Calculated properties

## ZnSe (F-43m) with Cu on 3.12% of the Zn sites (6.9×10²⁰ cm⁻³), periodic array of neutral dopants, at the undoped r2SCAN lattice, no spin-orbit coupling
r²SCAN results
remark: not checked against measurements; its carriers are neither clearly free nor bound; the valence band edge is ill-defined
theoretical mean energy of the minority-spin impurity band in the gap (above the valence band edge): 0.13 eV
theoretical bottom of the minority-spin impurity band in the gap (above the valence band edge): 0.03 eV
theoretical top of the minority-spin impurity band in the gap (above the valence band edge): 0.24 eV
filling of the minority-spin impurity band in the gap: 54 %
share on Cu of the minority-spin impurity band in the gap: 38 %
share on Cu's neighbors of the minority-spin impurity band in the gap: 25 %

## P63mc phase of AlN incorporating 3.0×10²¹ C atoms per cm³ in place of 6.25% of its Al atoms, periodic charge-neutral dopants, lattice of the undoped crystal from r2SCAN, site point group m, no spin-orbit coupling
LAK on r²SCAN geometries results
remark: not checked against measurements
theoretical mean energy of the minority-spin impurity band in the gap (above the valence band edge): 0.70 eV
theoretical bottom of the minority-spin impurity band in the gap (above the valence band edge): 0.40 eV
theoretical top of the minority-spin impurity band in the gap (above the valence band edge): 0.85 eV
filling of the minority-spin impurity band in the gap: 100 %
share on C of the minority-spin impurity band in the gap: 2 %
share on C's neighbors of the minority-spin impurity band in the gap: 71 %

## crystalline InGaZnO$_4$ (R3m) at a substitutional Pb doping level of 3.1×10²¹/cm³ (Ga-site fraction 25%), crystalline, Ga and Zn in distinct layers, ordered neutral dopants, lattice constants fixed at pristine r2SCAN values, SOC neglected
TASK on r²SCAN geometries results
remark: not checked against measurements; its carriers are neither clearly free nor bound
theoretical mean energy of the minority-spin impurity band in the gap (above the valence band edge): 2.53 eV
theoretical bottom of the minority-spin impurity band in the gap (above the valence band edge): 1.50 eV
theoretical top of the minority-spin impurity band in the gap (above the valence band edge): 2.85 eV
filling of the minority-spin impurity band in the gap: 13 %
share on Pb of the minority-spin impurity band in the gap: 36 %
share on Pb's neighbors of the minority-spin impurity band in the gap: 49 %